[r²SCAN] ordered ScTa0.5Nb0.5Ru2Si2 (Pm, #6): average volume per atom = 15.2 Å3/atom
[HSE06@PBE] YAlO3 (yttrium orthoaluminate) (R-3c, #167), (11-20) facet, 10.5 Å thin film: conduction band minimum below the vacuum level = 2.03 eV
[r²SCAN] WN (tungsten mononitride) (P63/mmc, #194), neutral nitrogen vacancy (VN), supercell of 32 atoms: density of states N(E) averaged over approximately EF ± 0.4 eV = 0.331 states/eV per atom
[r²SCAN] Fe3CoPdNi(010) (Cm, #8), 3.6 Å thin film: net spin moment = 2.07 Bohr magnetons per atom
[RPBE] HfZr2N3 (P-3m1, #164), sodium-for-hafnium substitution (NaHf), 12.5% Na doping: density of states N(E) averaged over approximately EF ± 0.4 eV = 0.298 states/eV per atom
[r²SCAN] Ge2BiSbS5 (Cm): electron effective mass = 0.20 m₀
[HSE06@PBE] ZrGeO4 (zirconium germanate) (I-4m2, #119), (100) facet, 5.8 Å thin film: valence band maximum below the vacuum level = 7.67 eV
[PBE] HgTe (mercury telluride) (F-43m, #216), (110) facet, 9.4 Å thin film: valence band maximum below the vacuum level = 5.00 eV [experiment: HgTe (F-43m): ionisation energy = 5.5 eV (photoelectric threshold)]